According to PBEsol, hexagonal LaCl3 (P63/m) has a volume of 26 Å³/atom.